Calculated properties

[r²SCAN] IrAl3 (P63/mmc), Na3As-type structure, in shear on (01-10) along [2-1-10], other stresses relaxed: volume strain ε_V under 1.4% applied shear strain = 0.0 %, volume strain ε_V under 3.5% applied shear strain = 0.1 %, volume strain ε_V under 7% applied shear strain = 0.4 %, volume strain ε_V under 10.5% applied shear strain = 0.9 %, volume strain ε_V under 14% applied shear strain = 1.6 %, volume strain ε_V under 17.5% applied shear strain = 2.4 %